At the PBE+U level, the H_O defect in CaCl2-type titanium dioxide (12.5% H-doped, under -1.5% (100) epitaxial strain) shows a net spin moment of the cell of 1 μB and a largest spin moment on one atom of 0.324 μB.
According to PBE, Mo substituting for V in Na3VO4 [I-42m] (1 in 4) has a net spin moment of the cell of 1 μB and a largest spin moment on one atom of 0.594 μB.
According to PBE, the In_Si defect (site 6 of 8) in 24R-silicon carbide (In doping level: 12.5%) (remark: doubtful) has a net spin moment of the cell of 0.210 μB and a largest spin moment on one atom of 0.180 μB.
According to MS2, a neutral N vacancy in a sheet of BN (32-atom cell) has a net spin moment of the cell of 1 μB and a largest spin moment on one atom of 0.091 μB.
According to PBEsol, the Pb_Tl defect in thallium hexafluorophosphate [R-3m] (substitution level 1/4) has a net spin moment of the cell of 1 μB and a largest spin moment on one atom of 0.371 μB.
At the r2SCAN level, the Sc_Cr defect in cuprous chromite [C2/m] (substitution level 1/8) shows a net spin moment of the cell of 3 μB and a largest spin moment on one atom of 2.818 μB.
At the PBEsol level, the Mg_Na defect in sodium tetraiodoaluminate [Pnma] (substitution level 1/4) shows a net spin moment of the cell of 1 μB and a largest spin moment on one atom of 0.179 μB.
At the PBEsol level, the Cd_Ga defect in GaInO₆Sc₂ [R3] (substitution level 1/4) shows a net spin moment of the cell of 1 μB and a largest spin moment on one atom of 0.106 μB.